First-principles data

Formula  Case  Functional  Remark  Electron collisional ionisation rate coefficient in a Maxwellian plasma with kT_e = 2 eV [m³/s]  Electron collisional ionisation rate coefficient in a Maxwellian plasma with kT_e = 3 eV [m³/s]  Electron collisional ionisation rate coefficient in a Maxwellian plasma with kT_e = 5 eV [m³/s]  Electron collisional ionisation rate coefficient in a Maxwellian plasma with kT_e = 10 eV [m³/s]
gaseous SnH3Me  name: trihydrido(methyl)tin  binary-encounter-Bethe (BEB) theory on G0W0 levels//ωB97X-D3(BJ)  not checked against measurements  2.1e-16  1.9e-15  1.3e-14  6.7e-14
gaseous PO2F  name: fluorodioxophosphorus  binary-encounter-Bethe (BEB) theory on G0W0 levels//ωB97X-D3(BJ)  not checked against measurements  2.7e-17  4e-16  4e-15  3e-14
gaseous SiH3I  name: iodosilane  binary-encounter-Bethe (BEB) theory on G0W0 levels//ωB97X-D3(BJ)  not checked against measurements  4.1e-16  3.2e-15  1.9e-14  8.7e-14
gaseous GaMe2F  name: fluorodimethylgallium  binary-encounter-Bethe (BEB) theory on G0W0 levels//ωB97X-D3(BJ)  not checked against measurements  1.3e-16  1.3e-15  1e-14  6.2e-14
gaseous InO(OH)  name: hydroxooxoindium  binary-encounter-Bethe (BEB) theory on G0W0 levels//ωB97X-D3(BJ)  not checked against measurements  2.5e-16  1.9e-15  1.1e-14  5.5e-14
gaseous TaF4(SMe)  name: tetrafluoro(methanethiolato)tantalum  binary-encounter-Bethe (BEB) theory on G0W0 levels//ωB97X-D3(BJ)  not checked against measurements  1.9e-16  1.8e-15  1.4e-14  8.3e-14
gaseous Cr(CO)4(CNMe)  name: tetracarbonyl(methyl isocyanide)chromium  binary-encounter-Bethe (BEB) theory on Hartree-Fock orbitals with an ωB97M-V threshold  not checked against measurements; its ionization threshold is unsure  1e-15  5.1e-15  2.5e-14  1.2e-13
gaseous Ir(NMe2)2  name: bis(dimethylamido)iridium  binary-encounter-Bethe (BEB) theory on G0W0 levels//ωB97X-D3(BJ)  not checked against measurements  1.7e-15  9.7e-15  4.8e-14  2.1e-13
gaseous SiFBrI  name: bromofluoroiodosilyl radical  binary-encounter-Bethe (BEB) theory on G0W0 levels//ωB97X-D3(BJ)  not checked against measurements  4.9e-16  3.8e-15  2.3e-14  1.1e-13
gaseous CF3CHF  name: 1,2,2,2-tetrafluoroethyl radical  binary-encounter-Bethe (BEB) theory on G0W0 levels//ωB97X-D3(BJ)  not checked against measurements  4.2e-17  4.6e-16  4.4e-15  3.3e-14
gaseous TiBr  name: titanium monobromide  binary-encounter-Bethe (BEB) theory on G0W0 levels//ωB97X-D3(BJ)  not checked against measurements  1e-15  5.6e-15  2.5e-14  9.5e-14